Computed values

β1-AlCu3 (Fm-3m, no. 225), -1% biaxial strain in the (111) plane by MGGAC => N(E) within ~0.2 eV of EF 0.253 states/eV per atom, mean carrier speed at the Fermi energy 12.24 10⁵ m/s
ordered SrMgZnSi1.5Ge0.5 (C2, no. 5) by DFT (r2SCAN) => N(E) within ~0.2 eV of EF 0.193 states/eV per atom